compound & method & remark & Ea from the adsorbed reactant [eV] \\
\hline
c-[C(CH₃)(NCH₃)N(CH₃)SiH]* → SiHC(CH₃)(NCH₃)₂* on Ni(111) & r²SCAN+rVV10//rev-vdW-DF2 & the same calculation in rev-vdW-DF2 missed its lab check; only an estimate, as no saddle converged; further bonds break past the saddle & 1.86 \\